Formula	Space group	Case	Theory	Remark	Top optical phonon [cm⁻¹]
Ti4GeC2S	No. 187	-	DFT (PBEsol)	without LO-TO splitting	636
Hf3SrBaO8	No. 8	-	HSE06 hybrid DFT	without LO-TO splitting	667
PdAg2F3Br	No. 38	-	DFT (PBEsol)	without LO-TO splitting	503
AcF2I	No. 164	-1.6% [1-100] uniaxial strain	HSE06+D3(BJ)	without LO-TO splitting	346
Hf2S3Te	No. 156	-	vdW-DF-C09	without LO-TO splitting	323
Cd2NaCsSb2	No. 164	-	DFT (PBEsol)	without LO-TO splitting	176
Al2TiSr3O9	No. 164	-	MACE-MPA-0 (machine-learned potential)	without LO-TO splitting	674
HfTi2C3	P3m1	-	MACE-MPA-0 (machine-learned potential)	doubtful; without LO-TO splitting	648